Computed values

## ordered Mg0.5Zn0.5Se (P-4m2), Zr at the Zn position, atomically ordered alloy
r2SCAN+rVV10 results
distance from the Zr atom to its nearest neighbour, Se (charge +1): 2.61 Å
displacement of the Zr atom from the lattice site (charge +1): 0.02 Å
distance from the Zr atom to its nearest neighbour, Se (charge 0): 2.69 Å
displacement of the Zr atom from the lattice site (charge 0): 0.01 Å